DFT results

Formula, Case, Theory, Remark, Result
"freestanding HfO2 membrane with (111) faces and 5 cation layers, derived from the polar oIII polymorph (Pca2_1)", "polar c axis, Cl⁻ adsorption on the positive face and H⁺ adsorption on the negative face, 1 of each per 45 Å² surface cell", one-shot HSE06 on r2SCAN+rVV10 orbitals and geometries, not checked against measurements; sensitive to the arrangement of H, "change in ionisation energy from the bare film (from the bulk band edge, mean of both faces) -0.17 eV"
OH adsorbed on bare bixbyite In2O3(111), "coverage 0.56 per nm², intact", r2SCAN+rVV10, -, net Bader charge on the adsorbate -0.69 e; vacuum level shift on adsorption -0.19 eV; magnitude of the adsorbate's Hirshfeld spin moment 0.00 μB
the reaction H2O* + F* → HF* + OH* on Mo(111), -, harmonic transition-state theory on RPBE//rev-vdW-DF2, a lower minimum lies just before the saddle, "log10 of the forward rate constant in s⁻¹ (200 °C, per site at unit coverages) 4.7; log10 of the forward rate constant in s⁻¹ (300 °C, per site at unit coverages) 6.0; log10 of the forward rate constant in s⁻¹ (400 °C, per site at unit coverages) 6.9"
gas-phase reaction Ag(hfac)(NH3) → Ag(hfac) + NH3, hfac: hexafluoroacetylacetonato, a collision-limit estimate on r2SCAN-D4//PBE0-D3(BJ), not checked against measurements, log10 of an upper bound on the high-pressure rate constant in s⁻¹ (200 °C) 4.0; log10 of an upper bound on the high-pressure rate constant in s⁻¹ (300 °C) 6.2; log10 of an upper bound on the high-pressure rate constant in s⁻¹ (400 °C) 7.8